DFT results

| formula | space group | system | theory | result |
|---|---|---|---|---|
| Sr$_{2}$Pd$_{4}$PSb$_{3}$ | P-4m2 | - | DFT-HSE06 | average DOS within approximately ±0.4 eV of the Fermi level 0.397 states/eV per atom |
| La$_{2}$Sc$_{2}$Bi$_{2}$P | I4/mmm | (100) facet, slab thickness = 7.3 Å | PET-MAD-S 1.6 (machine-learned potential) | surface energy γ 0.9 J m-2 |
| Ti$_{2}$BrI$_{5}$ | Amm2 | Cl$_{\mathrm{I}}$ center (site 3 of 3), substituted fraction x = 1/20 | r²SCAN+D3(BJ)-ATM | net spin magnetic moment per cell 8 μB; largest local magnetic moment (spin contribution) 0.934 μB |
| Ca$_{2}$Ag$_{6}$Zn | P-3m1 | - | DFT-r2SCAN | E$_{f}$ -0.2 eV/atom |